DFT results

Calculations on AlSn₅Ge₈Te₁₄ [Cm, No. 8] (dopants far apart) with MACE-MPA-0 (machine-learned potential) (remark: doubtful: the cells may differ in a second way, such as a distortion that only some of them made, so their differences needn't come from the stated change) yield an interaction energy of the pair (negative for attraction) of 0.207 eV.
Calculations on Sc₃GeN [P4/mbm, No. 127] with DFT-HSE06 yield a density of states within about 0.2 eV of the Fermi level of 0.703 states/eV per atom.
With OFR2, we obtain for Nb₂WCN₂ [P6̄m2, No. 187] a density of states within about 0.4 eV of the Fermi level of 0.243 states/eV per atom.
With DFT-r2SCAN, we obtain for the (100) surface of SrSn2Te3 [Immm] (9.1 Å film) an electron affinity of 3.10 eV.